SnCl3 (P312, #149) was studied in r²SCAN+rVV10, where its frequency of the highest phonon mode at Γ without the non-analytical term correction (NAC) equals 297 cm⁻¹, its frequency of the most intense Raman mode in the 150–450 cm⁻¹ range equals 297 cm⁻¹, its differential Raman cross-section per unit volume of the most intense peak between 150 and 450 cm⁻¹ equals 6174.9 10⁻⁹ per cm and steradian, its total Raman scattering efficiency in the 150–450 cm⁻¹ range (excluding LO modes) equals 8756.2 10⁻⁹ per cm and steradian and its area fraction of the most intense Raman band in the 150–450 cm⁻¹ range among all bands above 50 cm⁻¹ (excluding longitudinal modes) equals 53 %.